Simulation summary

Formula & Space group & Case & Theory & Remark & Ionization energy [eV] \\
\hline
MgNaO$_2$Rb & - & film, in (001) orientation,, ~9 Å thick, indexed on the ordered crystal's axes, outermost Rb replaced by Cs & GGA-PBEsol & - & 3.17 \\
Ge$_2$I$_6$Mg & C2/m & freestanding sheet, 2-layer-thick film & MS0 & - & 5.91 \\
Ga2Al3N5 & C2/m & (010) surface, 8.2 Å film & HSEsol & - & 5.48 \\
12H-CdI$_2$ & P-3m1 & freestanding sheet, 3-layer-thick film & HSEsol & - & 7.00 \\
(1 1 0)-oriented AuC$_2$Rb surface & P4/mmm & film thickness 6.3 Å & GGA-PBEsol & - & 4.75 \\
(0 1 0)-oriented double perovskite BiLuO$_6$Sr$_2$ surface & - & film thickness 5.9 Å & HSE12s+SOC & - & 5.97 \\
(0 1 0)-oriented GaInPSb surface & Cm & film thickness 6.3 Å & GGA-PBEsol & - & 4.96 \\
CrCu$_2$Se$_4$ & I-42m & freestanding sheet, 1 layer thick & r²SCAN & - & 5.09 \\
(0001)-oriented MgNiO$_3$ surface & R-3 & film thickness 4.5 Å & HSE & - & 5.65 \\
(11-20)-oriented CdInPS surface & R3m & film thickness 4.1 Å & HSE & - & 6.21 \\
ScAsS & P4/nmm & (100) surface, 7.3 Å film & r²SCAN & - & 5.11 \\
BrClZr & R3m & freestanding sheet, 2-layer-thick film & LDA & doubtful & 4.26 \\
(1 0 1)-oriented Ga$_2$InTe$_4$ surface & I-42m & film thickness 10.9 Å & GGA-PBEsol & - & 4.88 \\
(1 0 0)-oriented B$_2$Ba$_2$CoO$_6$ surface & C2/m & film thickness 12.5 Å & TASK & not the ground state & 2.34 \\
Nb$_2$S$_6$Se$_4$Sn$_3$ & Cm & freestanding sheet, 1 layer thick & HSE06+D3(BJ) & - & 5.77 \\
Na5H4F & C2/m & (100) surface, 9.7 Å film & optB88-vdW & - & 3.82 \\
(0 1 0)-oriented BaNOY surface & Pca2$_1$ & film thickness 8.4 Å & HISS & - & 2.80 \\
(1 0 0)-oriented Al$_3$As$_3$In$_2$P$_2$ surface & C2 & film thickness 13.6 Å & TM & - & 4.68 \\
PtTe & - & film, in (101) orientation,, t ≈ 14 Å, outermost Te atoms replaced with Se & SOGGA & - & 5.03 \\
(0 1 0)-oriented Se$_3$Y$_2$ surface & C2/c & film thickness 18.0 Å & WC & - & 5.27 \\
(11-20)-oriented BaBiCu surface & P-6m2 & film thickness 9.3 Å & GGA-PBEsol & - & 3.21 \\
In2GaAs3 & Cmc21 & (100) surface, 12.3 Å film & GGA-PBEsol & - & 4.94 \\
BaHOBr & Pnma & (010) surface, 6.5 Å film & GGA-PBEsol & - & 5.79 \\
Br$_6$Mg$_2$V & C2/m & freestanding sheet, 2-layer-thick film & r²SCAN & - & 5.39 \\